First-principles data

reaction SiH2Cl2* → SiHCl2* + H* on Si-terminated MnP-type RhSi(011) (axes b < a < c) precovered with 4.4 PF3 per nm², periodic surface cell of 1.58 square nanometres by RPBE//rev-vdW-DF2 (remark: the reactant is unbound in this method, so this means little) -> activation energy (E_a) relative to the adsorbed reactant state 1.49 eV
a-In₂O₃, In atom (bonded to 5 O and 1 H; to 6 O without the defect; 1.92 Å from the defect) at an O vacancy holding one H (charge +1; as H on metal; the missing O was bonded to 4 In; nearest metals In at 2.0 Å, In at 2.1 Å, In at 2.2 Å, In at 2.9 Å and In at 3.5 Å) by r2SCAN meta-GGA (remark: such values missed their lab check, which had only other elements; a learned potential made the glass) -> ¹¹⁵In NQCC (C_Q) -93 MHz, η (EFG) 0.40
sapphire (Al₂O₃), Si replacing Al adjacent to Si replacing Al, charge +1, spin 1/2, about C1 symmetry, nucleus: Al with 6 O at 1.84 to 1.98 Å, 3.36 Å from the atom with the most spin by HSE06 hybrid DFT (remark: this charge is never the stable one; the isotropic part lacks core polarization) -> a_iso(²⁷Al) 17.0 MHz, b(²⁷Al) = (A_∥ − A_iso)/2 1.14 MHz
reaction Cu(hfac)(vtms)* → Cu(CF3C(O)CC(CF3)O)(vtms)* + H* on Al-terminated θ-CuAl2(001) precovered with 5.5 C2H5 per nm², 1.83 nm² cell, hfac: hexafluoroacetylacetonate, vtms: vinyltrimethylsilane, SiC5H12 by RPBE//rev-vdW-DF2 (remark: the surface itself rearranges; it may split as it lands; the layer rearranges into a higher form than its reference, and a lower one may exist; the reactant is unbound in this method, so this means little) -> activation energy (E_a) relative to the adsorbed reactant state 6.18 eV
α-cristobalite SiO2(101) with 4.9 single silanols per nm², Ru atom (in C7H9O3Ru; bonded to 3 C, and to 2 O of the surface) of the adsorbed product of the step O-Ru(EtCp)* + O3 → O-Ru(EtCpO3)* (earlier: Ru(EtCp)(dmpd) binds at O-H and loses dmpd as Hdmpd; dmpd = 2,4-dimethylpentadienyl), coverage 0.61 per nm² by HSE06 ΔSCF on r2SCAN+rVV10 geometries (remark: its lab check passed, but had no case like this; its calibration, in a metal, may not carry over; the product may have lower forms; about the mean of a spin-split line; less sure for a transition metal in a compound) -> Ru 3d5/2 binding energy (referenced to the vacuum level of the adsorbate-free surface, calibrated to one measured line) 287.00 eV
Cl diffusion along the Σ5 (310)[001] symmetric tilt grain boundary in bcc W by r2SCAN meta-GGA (remark: this method missed its lab check) -> E(substitutional Cl) − E(most stable Cl state there) 0.00 eV, energy of interstitial or interstitialcy Cl above the most favourable Cl configuration there 0.27 eV
3C-SiC (F4̄3m), C-on-Si antisite adjacent to B replacing Si, 3C polytype, charge +1, Cs symmetry, local vibrational mode: the 4th highest of 6, mostly of atoms other than the defect's C and B, in a phonon gap by r2SCAN meta-GGA (remark: its lab check passed, but had no case like this; the structure may be metastable in r2SCAN) -> wave number within the harmonic approximation 696 cm^-1
ZnO, Cr replacing Zn, M_tot = 2 μ_B at q = +2, M_tot = 3 μ_B at q = +1 by HSE06 hybrid DFT -> (+2/+1) CTL above the VBM 1.48 eV, (+2/+1) CTL below the CBM 1.07 eV
monoclinic ZrO₂, N replacing O adjacent to Ga replacing Zr, charge -1, spin 1/2, on the O site with 3 Zr at a mean 2.09 Å, about C1 symmetry, nucleus: N with 1 Ga at 1.98 Å and 2 Zr at 2.20 to 2.21 Å, part of the defect and with the most spin by HSE06 hybrid DFT (remark: this charge is never the stable one) -> isotropic part of the nitrogen-14 hyperfine tensor 22.1 MHz, nitrogen-14 anisotropic hyperfine parameter (A∥ − a)/2 38.0 MHz, e²Qq/h (¹⁴N) 5.75 MHz, quadrupole asymmetry parameter 0.50, integrated spin magnetization in the atom's Voronoi volume 0.894 electrons, s-orbital spin population in the atom's PAW sphere 0.019 electrons
Si(111) surface with each topmost Si atom bonded to one H atom, etch step (*Si)3Si(OCH3) + HF(g) → (*Si)2SiF(OCH3) + *SiH (HF breaking the Si-Si back bond), lateral cell size: 1.15 nm² by rev-vdW-DF2//r2SCAN+rVV10 (remark: r2SCAN+rVV10 missed its lab check on barriers) -> E(TS) − E(adsorbed reactants) 1.85 eV, E(TS) − E(separated reactants) 1.41 eV, reverse barrier height 1.86 eV
bare NiSi(010), in the setting Pnma, whose b is the shortest axis, N atom (bonded to 2 C and Hf, and to Si of the surface; one of 2 alike) of intact adsorbed Hf(NMe2)4, coverage 0.44 per nm² by r2SCAN ΔSCF on r2SCAN+rVV10 geometries (remark: not checked against measurements; the thin slab distorts; the surface is metastable, as it has a lower form; partly dissociated, with a bond stretched by over 18%) -> N 1s core-level shift relative to N bonded to 2 C and Hf in gas-phase Hf(NMe2)4 (adsorbate-free surface's work function added) 0.81 eV, initial-state contribution to ΔE_B(N 1s), referred to the vacuum level by adding the adsorbate-free slab's work function, relative to the N site with one Hf and 2 C neighbors in Hf[N(CH3)2]4(g) 2.86 eV, final-state (screening) part of the N 1s shift (relative to N bonded to 2 C and Hf in gaseous Hf(NMe2)4, after adding the adsorbate-free surface's work function) -2.05 eV
Ru (Fm3̄m), uniaxial tension along [111] superimposed on a constant hydrostatic pressure of 8 GPa, other stress components relaxed, stress and strain relative to the hydrostatic state by RPBE -> tensile Cauchy stress σ at a strain of 1% 5.81 GPa, tensile Cauchy stress σ at a strain of 2.5% 14.0 GPa
gas-phase protonolysis TS for AlF₃ + PH₃ → Al(PH₂)F₂ + HF, singlet reaction channel by ωB97X-D3(BJ) -> modulus of the imaginary frequency ω‡ 575 cm^-1, Σq_Hirshfeld (atoms of reactant 1) -0.16 e
a shorted capacitor of polar (Pca21) Hf0.5Zr0.5O2 (111) between Pt(111) electrodes, 6 cation planes thick, ordered alloy, fcc Pt strained to fit the film, abrupt single-domain model, polarization counted from cubic fluorite, with 1/2 O added and 1/2 H added for each outermost cation at its top interface, at the bottom electrode by LDA on r2SCAN+rVV10 geometries (remark: the same calculation in r2SCAN+rVV10 missed its lab check; an electrode reconstructed; includes any change in the interface's bonding) -> Δφ_Bn on switching P from pointing toward the electrode to pointing away from it 0.12 eV
unmodified AlN (101̄0) surface, ordered monolayer of the alcohol C12H26O (R-OH → RO* + H*, R = dodecyl, H* on a surface anion), molecular coverage 4.32 nm⁻², 2 per periodic cell by BEEF-vdW on rev-vdW-DF2 geometries (remark: not checked against measurements) -> reaction energy per molecule relative to the uncoated surface and gas-phase molecules (negative = favorable) -3.62 eV
HfSiO4 (I41/amd), Si on Hf's site next to a vacancy of O, charge +2 by r2SCAN meta-GGA (remark: such values missed their lab check, which had only other elements; the frozen core may make Hf's shifts 10 to 20% too large) -> initial-state ΔBE(Hf 4f) vs. defect-free crystal (single atom at r = 2.9 Å from defect center) 0.90 eV